Simulation summary

PBEsol ΔSCF on r²SCAN+rVV10 geometries run on hydroxylated m-ZrO₂(-111) at a bridging OH coverage of 4.5 nm⁻², surface Zr atom (bonded to 6 O, and to O of the adsorbate; 1.2 Å below the adsorbate-free surface's top heavy atom) beside the adsorbed product of the step (O)2Zr(NEtMe)2* + H2O → (O)2Zr(NEtMe)(OH)* + HNEtMe (earlier: Zr(NEtMe)4 binds at O-H and loses NEtMe as HNEtMe, then the grafted group loses NEtMe as HNEtMe to another O-H), surface coverage 0.75 nm⁻² (remark: its lab check passed, but had no case like this; the product may have lower forms; less sure for a transition metal in a compound) finished: Zr 3d5/2 CLS relative to the substrate component = 0.28 eV